Calculated properties

r2SCAN molecular dynamics predicts that one impact of a neutral 25 eV Ar atom on initially bare TiN(100), after adding 8.4 O per nm² (normal incidence, impact parameters 1.91 Å to O (0.2 Å above the surface) and 0.89 Å to N (2.0 Å below), slab at 0 K, depth measured from the topmost host atom, positive inward) (remark: one trajectory, not a mean) has a projectile–nearest-atom separation at 39.2 fs of 1.65 Å, a projectile–nearest-atom separation at 129 fs of 2.60 Å, a projectile–nearest-atom separation at 208.9 fs of 3.06 Å, a projectile–nearest-atom separation at 258.9 fs of 2.99 Å and a projectile–nearest-atom separation at 334.5 fs of 3.87 Å.

r2SCAN molecular dynamics gives one impact of a neutral 15 eV Ar atom on non-crystalline Al$_2$O$_3$ with F, in reconstructed form (vertical incidence, aimed 0.1 Å from the highest Al, line passing 0.84 Å from an F at z = +1.3 Å and 0.10 Å from an Al at z = 0 (z up from the top), slab 0 K, depth below the host's top atom, negative above) (remark: one trajectory, not a mean; a learned potential made the glass) a projectile–nearest-atom separation at 1.3 fs of 3.25 Å, a projectile–nearest-atom separation at 8.9 fs of 2.63 Å, a projectile–nearest-atom separation at 16.7 fs of 2.06 Å, a projectile–nearest-atom separation at 23.5 fs of 1.78 Å, a projectile–nearest-atom separation at 25.5 fs of 1.79 Å and a projectile–nearest-atom separation at 37.2 fs of 2.14 Å.

r2SCAN molecular dynamics predicts that one impact of a neutral 25 eV Ar atom on bare amorphous InGaZnO4 (incident along the normal, aimed at a point 0.1 Å from the middle of the widest gap between the top atoms, on a line that passes 1.13 Å from O 1.8 Å below the top and 1.83 Å from Zn 2.4 Å below the top, slab at 0 K, depths below the host's highest atom, negative above it) (remark: one trajectory, not a mean; a learned potential made the glass) has a projectile–nearest-atom separation at 43.9 fs of 1.96 Å, a projectile–nearest-atom separation at 53 fs of 2.27 Å, a projectile–nearest-atom separation at 74.9 fs of 1.89 Å, a projectile–nearest-atom separation at 110.2 fs of 2.73 Å, a projectile–nearest-atom separation at 193.8 fs of 3.01 Å and a projectile–nearest-atom separation at 298 fs of 3.28 Å.

r2SCAN molecular dynamics predicts that one impact of a neutral 25 eV He atom on m-HfO$_2$($\bar{1}$11) fluorinated to 18.3 F atoms/nm² (normal incidence, impact parameters 1.14 Å to F (1.0 Å above the surface) and 1.30 Å to Hf (0.5 Å below), slab at 0 K, depth measured from the topmost host atom, positive inward) (remark: one trajectory, not a mean) has a projectile–nearest-atom separation at 312.8 fs of 1.68 Å.

r2SCAN molecular dynamics gives one impact of a neutral 5 eV Cl atom on bare Mo(110) (incident along the normal, on a line that passes 0.87 Å from Mo at the top and 0.84 Å from Mo 2.1 Å below the top, slab at 0 K, depths below the host's highest atom, negative above it) (remark: one trajectory, not a mean) a projectile–nearest-atom separation at 1.3 fs of 3.53 Å, a projectile–nearest-atom separation at 11.1 fs of 2.91 Å, a projectile–nearest-atom separation at 20.4 fs of 2.30 Å, a projectile–nearest-atom separation at 32.3 fs of 1.75 Å, a projectile–nearest-atom separation at 46.8 fs of 2.18 Å and a projectile–nearest-atom separation at 59.9 fs of 2.26 Å.